Computed values

At the BEEF-vdW level, the (100) face of tetragonal Cu1 Ni2 Zr1 (I4/mmm) (3.8 Å thick layer) shows a density of states within about 0.2 eV of the Fermi level of 1.106 states/eV per atom.
At the HSE06 hybrid DFT level, the (101) face of tetragonal Cu2 Sc3 (P4/mmm) (12.6 Å thick layer) (remark: doubtful: it includes the strain energy of another functional's geometry) shows a surface energy of 1.47 J/m2.
According to r2SCANh, monoclinic Hg1 Se1 Te2 Zn2 (Pm) has a computed widest gap near the Fermi level of 1.016 eV and a computed gap between filled and empty levels of 1.016 eV.
According to PET-OMat-S (machine-learned potential), In<sub>Ag</sub> in hexagonal Ag3 Sr7 (P6<sub>3</sub>mc) (sublattice concentration 1/12) has a substitution energy of -0.12 eV.